Simulation summary

At the transition-state theory on optB88-vdW//r2SCAN+rVV10 (no better than guessing on published processes) level, the initial uptake of tetrakis(tert-butoxo)hafnium after the inhibitor acetylacetone (enol) (100 Pa; a full layer wherever it stays) on bare Cu(111) versus amorphous Si3N4 with 4.3 NH2 and 4.3 NH per nm² (precursor at 10 Pa) (remark: r2SCAN+rVV10 missed its lab check on sticking probabilities; first steps on ideal surfaces, not a film's selectivity; one patch of a glass that a learned potential made; the limits are for a further step that takes 1 s or no time; the slab has a lower form; this approach missed its lab check on selectivity; uptake on Cu(111) may be too high) shows a lower bound on log10(r<sub>uptake</sub> on Cu(111) / r<sub>uptake</sub> on Si<sub>3</sub>N<sub>4</sub>) at 150 °C of 80.4, a lower bound on log10(r<sub>uptake</sub> on Cu(111) / r<sub>uptake</sub> on Si<sub>3</sub>N<sub>4</sub>) at 250 °C of 63.5, a lower bound on log10(r<sub>uptake</sub> on Cu(111) / r<sub>uptake</sub> on Si<sub>3</sub>N<sub>4</sub>) at 350 °C of 51.9, an upper limit of log10 of the uptake rate on Cu(111) over that on Si<sub>3</sub>N<sub>4</sub> at 150 °C of 90.8, an upper limit of log10 of the uptake rate on Cu(111) over that on Si<sub>3</sub>N<sub>4</sub> at 250 °C of 74.9 and an upper limit of log10 of the uptake rate on Cu(111) over that on Si<sub>3</sub>N<sub>4</sub> at 350 °C of 63.4.